DFT results

BiAs [R-3m] by r²SCAN+rVV10 → formation energy with respect to competing phases 71 meV atom⁻¹, electronic density of states at the Fermi level N(E_F) 0.08 per eV per atom
Cs8CrO5(N3)3F [P1] by r²SCAN+rVV10 → formation energy with respect to competing phases 30 meV atom⁻¹
NiV2O5 [P-1] by r²SCAN+U → formation energy with respect to competing phases 20 meV atom⁻¹
BaBiMnFeO5 [P4/nmm] by DFT-r2SCAN (remark: with spin-orbit coupling) → formation energy with respect to competing phases 127 meV atom⁻¹
MoCoPd3P5 [P2_1] by r²SCAN+rVV10 → formation energy with respect to competing phases 88 meV atom⁻¹, electronic density of states at the Fermi level N(E_F) 0.33 per eV per atom
Ca3LaGaSb4 [P-1] by DFT-r2SCAN → formation energy with respect to competing phases 21 meV atom⁻¹
BaCr2SnS5 [P-1] by DFT-r2SCAN → formation energy with respect to competing phases 22 meV atom⁻¹
Li22Cu4O13 [C2/m] by DFT-r2SCAN → formation energy with respect to competing phases 25 meV atom⁻¹
CaSn(CO3)2 [P-1] by DFT-r2SCAN → formation energy with respect to competing phases 82 meV atom⁻¹
Ca3Zn2O5 [Pmn2_1] by DFT-r2SCAN → formation energy with respect to competing phases 18 meV atom⁻¹, cohesive energy E_c 4.91 eV/atom
Cr2CAs [R-3m] by DFT-r2SCAN → formation energy with respect to competing phases 112 meV atom⁻¹, electronic density of states at the Fermi level N(E_F) 0.29 per eV per atom
In2Ge3N4 [P2_1/m] by DFT-r2SCAN → formation energy with respect to competing phases 61 meV atom⁻¹, cohesive energy E_c 4.02 eV/atom, electronic density of states at the Fermi level N(E_F) 0.10 per eV per atom
Sc2TiSi [P4_2/n] by DFT-r2SCAN → formation energy with respect to competing phases 67 meV atom⁻¹, cohesive energy E_c 4.84 eV/atom, electronic density of states at the Fermi level N(E_F) 0.85 per eV per atom
Ca3CrO4 [Pmmm] by DFT-r2SCAN → formation energy with respect to competing phases 70 meV atom⁻¹
Cu6InP3 [Pmm2] by r²SCAN+rVV10 → formation energy with respect to competing phases 33 meV atom⁻¹, cohesive energy E_c 3.92 eV/atom
Zr6Si [Fmmm] by DFT-r2SCAN → formation energy with respect to competing phases 34 meV atom⁻¹, cohesive energy E_c 5.86 eV/atom
YAu2O4 [C2/c] by DFT-r2SCAN (remark: with spin-orbit coupling) → formation energy with respect to competing phases 41 meV atom⁻¹
LiZr8CoPd8Pb8 [P-42m] by DFT-r2SCAN → formation energy with respect to competing phases 69 meV atom⁻¹, electronic density of states at the Fermi level N(E_F) 0.28 per eV per atom
MgAlSb [P3m1] by r²SCAN+rVV10 → formation energy with respect to competing phases 60 meV atom⁻¹, electronic density of states at the Fermi level N(E_F) 0.11 per eV per atom
HfTa2Sn3 [Fmmm] by DFT-r2SCAN → formation energy with respect to competing phases -15 meV atom⁻¹, electronic density of states at the Fermi level N(E_F) 0.20 per eV per atom
Sr4Sb2O9 [P2_1/c] by DFT-r2SCAN → formation energy with respect to competing phases 28 meV atom⁻¹
Co4Fe8V3O18(PO4)3 [C2] by r²SCAN+U → formation energy with respect to competing phases 33 meV atom⁻¹
La3Th9Sb13Te3 [R3] by r²SCAN+rVV10 → formation energy with respect to competing phases 26 meV atom⁻¹
BaGa2GeTe5 [P-1] by DFT-r2SCAN → formation energy with respect to competing phases 42 meV atom⁻¹, cohesive energy E_c 3.26 eV/atom, electronic density of states at the Fermi level N(E_F) 0.02 per eV per atom
Sr2Nb2O5 [Cmcm] by DFT-r2SCAN → formation energy with respect to competing phases 37 meV atom⁻¹, cohesive energy E_c 6.29 eV/atom
BiVO3 [P2_1/c] by r²SCAN+U → formation energy with respect to competing phases 57 meV atom⁻¹
InRhTiO5 [P21/c] by DFT-r2SCAN → formation energy with respect to competing phases 29 meV atom⁻¹
Ni3MoO6 [P4/nmm] by r²SCAN+U → formation energy with respect to competing phases 289 meV atom⁻¹
Sc2HfN [P6_3/mmc] by DFT-r2SCAN → formation energy with respect to competing phases 43 meV atom⁻¹, cohesive energy E_c 5.86 eV/atom, electronic density of states at the Fermi level N(E_F) 0.55 per eV per atom
Ti5VCrBi [Pmm2] by DFT-r2SCAN (remark: with spin-orbit coupling) → formation energy with respect to competing phases 121 meV atom⁻¹
Cu5RuO4 [P-1] by DFT-r2SCAN → formation energy with respect to competing phases 49 meV atom⁻¹, electronic density of states at the Fermi level N(E_F) 0.23 per eV per atom
Bi3TcO7 [P21] by DFT-r2SCAN (remark: with spin-orbit coupling) → formation energy with respect to competing phases 44 meV atom⁻¹